Calculated properties

formula & space group & method & formation energy [eV per atom] \\
\hline
tetragonal AlRu₃Ti₂ & P4/mmm & r2SCAN meta-GGA & -0.85 \\
rhombohedral Ni₃Li₂Si & R3̄m & r2SCAN meta-GGA & -0.29 \\
triclinic Mo₂W & P1̄ & MACE-MPA-0 (machine-learned potential) & 0.00 \\
cubic Ag₄PdSc & F4̄3m & BLYP & -0.12 \\